Computed values

Q: What does rev-vdW-DF2 give for the elementary step *Al(CH3CH(CH2)CH3)2F → *Al(CH3CH(CH2)CH3)F + *CH3CH(CH2)CH3 over the Al-terminated Al3Ta (110) facet (remark: this method puts whole depositions too far uphill)?
A: The reaction energy (each species adsorbed separately) is 0.24 eV.

Q: What does r2SCAN on r2SCAN+rVV10 geometries give for a surface Co atom (bonded to 9 Co, and to C of the adsorbate; 0.1 Å above the adsorbate-free surface's top heavy atom; one of 3 alike) beside reacted GaEt3 (split into C4H10Ga (on Co) and C2H5 (on Co)) on uncovered (0001) face of cobalt (surface concentration Γ = 1.19 nm⁻²) (remark: other products may be lower)?
A: The Bader charge of Co (ground state) is 0.11 e, the Bader charge of Co (with the core hole, counting its charge) is -0.01 e, the local spin moment of Co (ground state) is 1.80 μB and the local spin moment of Co (with the core hole) is 0.48 μB.

Q: What does HSE06 give for a Pb substitutional on Si in α-quartz O2Si (P3_221) (charge +1, spin 1/2, about C1 symmetry, nucleus: O with 2 Si at 1.59 to 1.64 Å, 2.54 Å from the atom with the most spin) (remark: HSE06, which gave the structure, may spread the hole too far)?
A: The net p spin on the atom (in its PAW sphere) is 0.059 electrons.

Task: estimate the HSE06-D3//r2SCAN+rVV10 result for O2 adsorbed on hydroxylated β-Ga2O3(010), with 5.8 terminal OH and 5.8 bridging OH per nm² (coverage 0.73 per nm², intact) (remark: not checked against measurements).
Answer: adsorption energy (negative if bound) -0.12 eV

Q: What does LAK give for Y3Pd2Si3 (Cmcm) (r2SCAN structure, axes a < b < c)?
A: The ballistic conductance per area (across the (111) plane) is 0.260 ×10¹⁵ S/m².

Task: estimate the HSE06+rVV10 on r2SCAN+rVV10 geometries result for single Au atom on freestanding 1H-phase MoTe2 monolayer with two Te vacancies on opposite faces at nearest sites (adsorption minimum, periodically repeated 61-atom sheet).
Answer: highest filled level relative to the vacuum (on the atom's side) -4.99 eV and lowest empty level relative to the vacuum (on the atom's side) -3.81 eV

Q: What does scalar-relativistic r2SCAN give for the B–F pair (neutral atoms, isolated) (lowest electronic state found, unrestricted calculation)?
A: The expectation value of S² (0.05 Å apart) is 2.02, the expectation value of S² (0.07 Å apart) is 0.00, the expectation value of S² (0.1 Å apart) is 0.00, the expectation value of S² (0.125 Å apart) is 0.00, the expectation value of S² (0.15 Å apart) is 0.00 and the expectation value of S² (0.2 Å apart) is 0.00.

Q: What does scalar-relativistic Hartree-Fock give for an isolated pair of neutral Br and Ru atoms (lowest electronic state found, head-on collision, by centre-of-mass energy) (remark: not checked against measurements)?
A: The distance of closest approach (at 1 eV) is 1.942 Å, the distance of closest approach (at 3 eV) is 1.838 Å, the distance of closest approach (at 10 eV) is 1.643 Å, the distance of closest approach (at 30 eV) is 1.411 Å, the distance of closest approach (at 100 eV) is 1.135 Å and the distance of closest approach (at 300 eV) is 0.894 Å.